First-principles data

rev-vdW-DF2 gives CO at the Se site of a free-standing CdI2-type (1T) PtSe2 monolayer (remark: an unsure charge correction; such values missed their lab check) a transition level above valence band (+2/+1) of -0.74 eV, a transition level below conduction band (+2/+1) of 2.05 eV and a transition level relative to the vacuum level (+2/+1) of -6.61 eV.
DD-RSH-CAM gives Cr(Sc) in cubic Sc2O3 (8a site, CN = 6 (O), d_avg = 2.12 Å) (remark: a charge may not be stable; less sure for a partly filled d or f shell; the host's gap may be too wide; this method missed its lab check) a transition level above valence band (0/-1) of 5.40 eV and a transition level below conduction band (0/-1) of 1.87 eV.
HSE06 + a hydrogenic model with r2SCAN's band mass predicts that Cl(Se) in rhombohedral Bi2Se3 (Wyckoff position 6c, coordinated by 3 Bi at an average distance of 2.85 Å) (remark: spin-orbit coupling matters here, and is left out; this method missed its lab check) has a transition level above valence band (+1/0) of 0.84 eV and a transition level below conduction band (+1/0) of 0.00 eV.
HSE06 gives Pt(Ga) in ordered Ga0.75Al0.25P (P-43m) (ordered alloy) (remark: spin-orbit coupling matters here, and is left out; less sure for a partly filled d or f shell; a charge may not be stable) a transition level above valence band (-2/-3) of 2.25 eV and a transition level below conduction band (-2/-3) of 0.03 eV.
DD-r2SCAN gives Ti(Zn) in sphalerite (ZnS) (total magnetic moment 0 μB for q = +2 and 1 μB for q = +1) a transition level above valence band (+2/+1) of 0.81 eV and a transition level below conduction band (+2/+1) of 3.13 eV.
DD-PBE0 on r2SCAN geometries gives an additional W atom dissolved in a-SiC:H (42% H) (mean of per-cell minimum-energy sites) (remark: not checked against measurements; the glass is a bond-switching model; an electronic state is unsure) a transition level above valence band (+2/+1) of 0.51 eV and a transition level above valence band (+1/0) of 1.30 eV.
HSE06 gives O(i) in ordered In0.5Al0.5P (P-4m2) (remark: a lower state may be missing; this method missed its lab check) a transition level above valence band (0/-2) of 1.75 eV and a transition level below conduction band (0/-2) of 0.52 eV.
DD-r2SCAN gives a W(Hf)-C(O) pair in ordered Hf0.5Zr0.5O2 (Pc) (atomically ordered alloy, global-minimum geometry for each charge state q) (remark: its two charges lie on unlike sites or axes; not checked against measurements) a transition level above valence band (-1/-2) of 5.38 eV, a pressure coefficient of the transition level's height above the valence band (-1/-2) of 22 meV/GPa and a pressure coefficient of the transition level's depth below the conduction band (-1/-2) of -8 meV/GPa.
DD-RSH-CAM gives Ag(Ge) in α-quartz GeO2 (remark: less sure for a partly filled d or f shell; a charge may not be stable; the host's gap may be too wide) a transition level above valence band (+1/0) of 4.09 eV and a transition level below conduction band (+1/0) of 4.29 eV.
r2SCAN predicts that a Sc(Al)-O(N) pair in AlN (aluminum nitride) (global-minimum configuration found for each charge state) (remark: not checked against measurements) has a transition level above valence band (+1/0) of 4.19 eV, a pressure coefficient of the transition level's height above the valence band (+1/0) of 12 meV/GPa and a pressure coefficient of the transition level's depth below the conduction band (+1/0) of 30 meV/GPa.
G₀W₀@r2SCAN + r2SCAN relaxation energies gives Mo(Mg) in ordered Mg0.5Zn0.5O (Pmc21) (ordered alloy) (remark: less sure for a partly filled d or f shell; an unsure finite-size correction; the host's gap may be too narrow; not converged with the cell's size; not checked against measurements) a transition level above valence band (+4/+3) of 0.92 eV.
G₀W₀@r2SCAN + r2SCAN relaxation energies predicts that Pd(Zr) in ZrSiO4 (I41/amd) (remark: less sure for a partly filled d or f shell; the host's gap may be too narrow; not converged with the cell's size; not checked against measurements) has a transition level above valence band (0/-1) of 2.10 eV.
DD-r2SCAN gives La on Hf's site next to Ti on Hf's site in HfSiO4 (I41/amd) (in its lowest form at each charge) (remark: not checked against measurements) a transition level above valence band (0/-1) of 1.62 eV, a pressure coefficient of the transition level's height above the valence band (0/-1) of -1 meV/GPa and a pressure coefficient of the transition level's depth below the conduction band (0/-1) of 25 meV/GPa.
DD-RSH-CAM + a hydrogenic model with r2SCAN's band mass predicts that Ag(i) in B1 PbSe (remark: a lower state may be missing; spin-orbit coupling matters here, and is left out; less sure for a partly filled d or f shell; this method missed its lab check) has a transition level above valence band (+1/0) of 0.54 eV and a transition level below conduction band (+1/0) of 0.00 eV.
r2SCAN gives Au on Zn's site in wurtzite ZnO (P63mc) (net spin 1 μB at charge 0 and 0 μB at charge -1) (remark: this method missed its lab check) a transition level above valence band (0/-1) of 0.74 eV and a transition level below conduction band (0/-1) of 0.52 eV. Experiment gives ZnO (P63mc) a defect level above the valence band of 450 meV (for Au, acceptor, on Zn site).
G₀W₀@r2SCAN + r2SCAN relaxation energies predicts that Se(O) in rhombohedral YOF (remark: a charge may not be stable; the carriers may be the host's own; the host's gap may be too narrow; the carriers probably lie mostly on the host's atoms; not converged with the cell's size; not checked against measurements) has a transition level above valence band (-2/-3) of 7.19 eV.